Computed values

We ran optB88-vdW//rev-vdW-DF2 on Ru(C2H5)(CO)* dissociation into Ru(C2H5)* and CO* on Ru(10-11) (remark: this method puts whole depositions too far uphill) and found that its reaction energy (each species adsorbed separately) is -0.36 eV. We ran RPBE//r2SCAN+rVV10 on the reaction CH3* + H* → CH2* + H2(g) (elimination from an adsorbed fragment; the group's H leaves with the other site's H) at two bonded surface atoms (Ga-CH3 and N-H) on otherwise clean GaN(10-10) surface (surface supercell of 1.32 nm²) (remark: not checked against measurements; other bonds change too) and found that its reaction energy (to the separated products) is 2.39 eV, its reaction energy (to the adsorbed products, before desorption) is 2.40 eV and its desorption energy of the gaseous product is -0.01 eV. We ran RPBE//rev-vdW-DF2 on Al(C2H5)F_ad → Al(C2H5)_ad + F_ad on Al-terminated γ-TiAl (110) (remark: this method puts whole depositions too far uphill) and found that its reaction energy (each species adsorbed separately) is 0.31 eV. We ran HSE06-D3(BJ)//r2SCAN+rVV10 on the reaction Ru(tmm)(CO)3 → Ru(tmm)(CO)2* + CO (Ru(tmm)(CO)3 = tricarbonyl(trimethylenemethane)ruthenium) at a full inhibitor layer of acetic acid (bound by AcOH + OH* → C2H3O2* + H2O; 4.5 per nm²), less one molecule per cell, on hydroxylated m-ZrO2(-111) slab carrying 4.5 bridging OH per nm² (supercell area of 1.33 nm²) (remark: not checked against measurements) and found that its reaction energy (from the separated reactants to the adsorbed products) is 0.86 eV and its reaction energy (from the separated reactants to the separated products) is 1.11 eV.